First-principles data

compound; space group; case; theory; result; measured
Ag3BiS2Br2; R-3m; -; r2SCAN+rVV10; "mass per unit volume 6.94 g cm⁻³; formation energy ΔE_cp relative to the most competing phases 6 meV per atom; cohesive energy 3.03 eV atom⁻¹"; -
lithium cobalt nickel silicide (Li5CoNi2Si4); P-3m1; -; r2SCAN; "mass per unit volume 3.87 g cm⁻³; formation energy ΔE_cp relative to the most competing phases 28 meV per atom; cohesive energy 3.76 eV atom⁻¹; density of states at the Fermi energy 0.27 per eV per atom"; -
Rh3Ga intermetallic; Pmmn; -; PBE; "mass per unit volume 11.10 g cm⁻³; formation energy ΔE_cp relative to the most competing phases 50 meV per atom; cohesive energy 5.23 eV atom⁻¹; density of states at the Fermi energy 0.92 per eV per atom"; -
Zn2(OH)4·5H2O; C2; -; r2SCAN+rVV10; "mass per unit volume 2.40 g cm⁻³; formation energy ΔE_cp relative to the most competing phases 37 meV per atom; cohesive energy 3.59 eV atom⁻¹"; -
HS2O3Cl3; P1; no spin; r2SCAN+D4; mass per unit volume 2.06 g cm⁻³; -
LiAsO2 (lithium metaarsenite); C2/c; -; r2SCAN; "mass per unit volume 3.57 g cm⁻³; formation energy ΔE_cp relative to the most competing phases 30 meV per atom; cohesive energy 4.24 eV atom⁻¹"; -
rubidium titanium chloride (RbTiCl3); C2/c; -; r2SCAN+U+rVV10; "mass per unit volume 3.03 g cm⁻³; formation energy ΔE_cp relative to the most competing phases -57 meV per atom"; -
PbI2; Cmce; -; PBE; "mass per unit volume 5.05 g cm⁻³; formation energy ΔE_cp relative to the most competing phases -674 meV per atom; cohesive energy 2.53 eV atom⁻¹"; "PbI2 (2H, P-3m1): density = 6.16 g/cm³; PbI2 (P-3m1): cohesive energy = 139.7 kcal/mol, or 2.019 eV per atom"
B2Na2O6Si; R-3m; -; r2SCAN+rVV10; "mass per unit volume 3.14 g cm⁻³; formation energy ΔE_cp relative to the most competing phases 97 meV per atom; cohesive energy 5.90 eV atom⁻¹"; -
PbZrF6 (lead hexafluorozirconate); Cmme; -; r2SCAN; "mass per unit volume 6.07 g cm⁻³; formation energy ΔE_cp relative to the most competing phases -17 meV per atom; cohesive energy 5.25 eV atom⁻¹"; density = 5.9 g/cm³
thallium molybdenum sulfide (TlMo3S3); P6_3/m; -; r2SCAN+rVV10; "mass per unit volume 6.80 g cm⁻³; formation energy ΔE_cp relative to the most competing phases -25 meV per atom; cohesive energy 4.90 eV atom⁻¹"; -
PtIBr; P-1; -; r2SCAN+rVV10; "mass per unit volume 7.69 g cm⁻³; cohesive energy 3.20 eV atom⁻¹"; -
PdTlPb2; P4/mmm; -; r2SCAN; "mass per unit volume 11.67 g cm⁻³; formation energy ΔE_cp relative to the most competing phases 21 meV per atom; cohesive energy 3.10 eV atom⁻¹; density of states at the Fermi energy 0.56 per eV per atom"; -
VO (vanadium(II) oxide); Pm-3m; -; PBE; "mass per unit volume 5.55 g cm⁻³; formation energy ΔE_cp relative to the most competing phases -79 meV per atom; cohesive energy 6.24 eV atom⁻¹; density of states at the Fermi energy 0.64 per eV per atom"; "VO (Fm-3m): cohesive energy = 1195 kJ/mol (heats of formation); VO (rock-salt, Fm-3m): density = 5.55 g/cm³ (298 K, highly defective lattice with vacancies, pyknometry)"
Ba3BeO3Te; R-3c; -; PBE; "mass per unit volume 5.23 g cm⁻³; formation energy ΔE_cp relative to the most competing phases 66 meV per atom; cohesive energy 5.01 eV atom⁻¹"; -
K2ReF6 (dipotassium hexafluororhenate); P-3m1; -; r2SCAN; "mass per unit volume 4.68 g cm⁻³; formation energy ΔE_cp relative to the most competing phases -51 meV per atom; cohesive energy 4.39 eV atom⁻¹"; -
CSi3V2W3; P6_3/mcm; -; PBE; "mass per unit volume 10.76 g cm⁻³; formation energy ΔE_cp relative to the most competing phases 66 meV per atom; cohesive energy 6.69 eV atom⁻¹; density of states at the Fermi energy 0.90 per eV per atom"; -
cobalt ruthenium chloride (CoRuCl6); R3; -; r2SCAN+U+rVV10; "mass per unit volume 3.41 g cm⁻³; formation energy ΔE_cp relative to the most competing phases 5 meV per atom"; -
chromium aluminum boride (Cr3AlB2); Pmm2; -; r2SCAN; "mass per unit volume 5.57 g cm⁻³; formation energy ΔE_cp relative to the most competing phases 31 meV per atom; cohesive energy 4.73 eV atom⁻¹; density of states at the Fermi energy 0.33 per eV per atom"; -
AuBrMo2S4; Pmm2; -; r2SCAN+rVV10; "mass per unit volume 5.93 g cm⁻³; formation energy ΔE_cp relative to the most competing phases 28 meV per atom; cohesive energy 4.44 eV atom⁻¹"; -
Nd2CoCrO6; P21/c; -; r2SCAN; "mass per unit volume 7.37 g cm⁻³; formation energy ΔE_cp relative to the most competing phases -6 meV per atom"; -
vanadium beryllium boride (V2BeB); Amm2; -; r2SCAN; "mass per unit volume 5.19 g cm⁻³; formation energy ΔE_cp relative to the most competing phases 87 meV per atom; cohesive energy 5.34 eV atom⁻¹; density of states at the Fermi energy 0.50 per eV per atom"; -
K2PtP2; Cmcm; -; r2SCAN; "mass per unit volume 4.53 g cm⁻³; formation energy ΔE_cp relative to the most competing phases 231 meV per atom; cohesive energy 3.26 eV atom⁻¹; density of states at the Fermi energy 0.59 per eV per atom"; -
ArF6NaP; F-43m; -; PBE; "mass per unit volume 2.25 g cm⁻³; formation energy ΔE_cp relative to the most competing phases 69 meV per atom; cohesive energy 3.63 eV atom⁻¹"; -